According to r²SCAN on HSE06 geometries, Sn-site In paired with O-site N in tetragonal rutile SnO2 (charge +3, spin 1/2, about C1 symmetry, nucleus: Sn with 6 O at 2.00 to 2.24 Å, 3.16 Å from the atom with the most spin) (remark: the isotropic part lacks core polarization) has a Fermi contact term of the ¹¹⁹Sn hyperfine interaction of -264 MHz and an anisotropic part (A∥ − a)/2 of the ¹¹⁹Sn hyperfine interaction of -17.3 MHz.
At the PBEsol on HSE06 geometries level, In-site Al paired with In-site Mo in bixbyite In2O3 (charge +2, spin 1/2, on the In site with 6 O at a mean 2.18 Å and the In site with 6 O at a mean 2.19 Å, about C1 symmetry, nucleus: O with 1 Mo at 1.94 Å and 3 In at 2.23 to 2.35 Å, 1.94 Å from the atom with the most spin) shows a ¹⁷O isotropic hyperfine coupling constant of -6.76 MHz, a ¹⁷O anisotropic hfi parameter (A∥ − a)/2 of -6.98 MHz, a C_Q(¹⁷O) of 1.41 MHz and an integrated spin magnetization in the atom's Voronoi volume of 0.050 electrons.